DFT results

Ca3Cd4Sn4 (Immm, #71) (face: (0 0 1)) was studied in r2SCAN+rVV10, where its area fraction of {001} facets in the Wulff shape equals 2 %.
A (101)-oriented surface of Fe2Pt3Al (P4/mmm, #123) was studied in r2SCAN meta-GGA, where its work function equals 4.72 eV.